DD-PBE0 on HSE06 geometries gives the B_C–V_C pair in 4H-SiC (4H polytype, charge 0, spin 1/2, on the quasi-cubic site of C and the quasi-cubic site of C, about C1 symmetry, nucleus: Si with 3 C at 1.86 to 1.92 Å, 3.01 Å from the atom with the most spin) (remark: rough, as it's sensitive to the k-mesh; the isotropic part lacks core polarization) an A_iso(²⁹Si) of -47.3 MHz and a ²⁹Si anisotropic HFCC A_aniso (A∥ = A_iso + 2A_aniso) of -9.55 MHz.
r2SCAN on HSE06 geometries gives the C_O–Mg_Si pair in low quartz (SiO2) (charge 0, spin 1, about C1 symmetry, nucleus: Si with 3 O at 1.62 Å and 1 C at 1.84 Å, 1.84 Å from the atom with the most spin) (remark: the ground state is unsure; the isotropic part lacks core polarization) an A_iso(²⁹Si) of -12.0 MHz and a ²⁹Si anisotropic HFCC A_aniso (A∥ = A_iso + 2A_aniso) of -3.38 MHz.